Computed values

OH-terminated amorphous SiO2 (4.1 OH nm⁻²), band of the symmetric Si-Cl stretch of Cl bonded to Si (one mode per cell) at the reacting site before the step O-H* + O-SiCl3* → (O)2SiCl2* + HCl (earlier: SiCl4 binds at O-H and loses Cl as HCl), in-plane cell area of 1.5 nm² by r2SCAN+rVV10 (remark: one small patch, and a learned potential made the glass; less sure, as it couples to atoms that were held) -> relative contribution of the named vibration to the band 80 %